Crystal, System, Method, Remark, Result
polar orthorhombic (Pca21) Hf0.5Zr0.5O2 with La on 6.25% of the cation sites and Ta on 6.25% of the cation sites, "(001) film at -2% biaxial strain, one quasi-random Hf14Zr14La2Ta2O64 cell, uniform polarization reversal with oxygen crossing the cation planes, through Pbcm", r2SCAN+rVV10, not checked against measurements, "polarization reversal barrier 119.8 meV per formula unit; relative energy of the reversed state (initial state = 0, dopants not redistributed) -0.1 meV per formula unit; switched charge density along c divided by two (Ps) 67.2 μC cm⁻²"
wurtzite GaN with Mg on 16.7% of the cation sites and Zr on 16.7% of the cation sites, "(0001) film at -2% biaxial strain, one quasi-random Ga32Mg8Zr8N48 cell, lowest unconstrained path found for polarization reversal in 48 formula units", DFT-LDA, not checked against measurements, polarization reversal barrier 90.7 meV per formula unit
"Mg/Mo co-substituted Pca2₁ HfO2 (Mg on 6.25% of cation sites, Mo on 6.25% of cation sites)", "no applied stress, one quasirandom Hf28Mg2Mo2O64 supercell, lowest-energy route found for polarity inversion of 32 f.u., path unconstrained", HSE06 on r2SCAN+rVV10 geometries, not checked against measurements; the saddle is unconfirmed, polarization reversal barrier 26.7 meV per formula unit
Ti-alloyed polar Pca2₁ ZrO2 with Ti on 12.5% of cation sites, "(001) film, 0% biaxial strain, Zr28Ti4O64 SQS cell, homogeneous polarization switching via the tetragonal phase", r2SCAN+rVV10, not checked against measurements, "polarization reversal barrier 38.3 meV per formula unit; relative energy of the reversed state (initial state = 0, dopants not redistributed) 4.4 meV per formula unit; switched charge density along c divided by two (Ps) 51.3 μC cm⁻²"
wurtzite AlN with Ga on 8.33% of the cation sites and La on 8.33% of the cation sites, "stress-free, one quasi-random Al40Ga4La4N48 cell, uniform polarization reversal through the layered hexagonal structure", DFT (PBEsol), not checked against measurements, "polarization reversal barrier 256.4 meV per formula unit; relative energy of the reversed state (initial state = 0, dopants not redistributed) 4.8 meV per formula unit; switched charge density along c divided by two (Ps) 126.8 μC cm⁻²"
wurtzite AlN with Mg on 16.7% of the cation sites and Hf on 16.7% of the cation sites, "(0001) film at -2% biaxial strain, one quasi-random Al32Mg8Hf8N48 cell, uniform polarization reversal through the layered hexagonal structure", r2SCAN+rVV10, not checked against measurements, "polarization reversal barrier 401.1 meV per formula unit; relative energy of the reversed state (initial state = 0, dopants not redistributed) -6.0 meV per formula unit; switched charge density along c divided by two (Ps) 128.4 μC cm⁻²"
wurtzite ZnS with Mg on 16.7% of the cation sites, "stress-free, one quasi-random Zn40Mg8S48 cell, uniform polarization reversal through the layered hexagonal structure", r2SCAN meta-GGA, not checked against measurements, "polarization reversal barrier 302.2 meV per formula unit; relative energy of the reversed state (initial state = 0, dopants not redistributed) 0.0 meV per formula unit"
"Zn/O co-substituted wurtzite AlN (4.17% of cation sites Zn, 4.17% of anion sites O)", "unstressed, one Al46Zn2N46O2 SQS, uniform polarity inversion across the flat-layer hexagonal state", DFT-LDA, not checked against measurements, "polarization reversal barrier 193.7 meV per formula unit; relative energy of the reversed state (initial state = 0, dopants not redistributed) -0.7 meV per formula unit"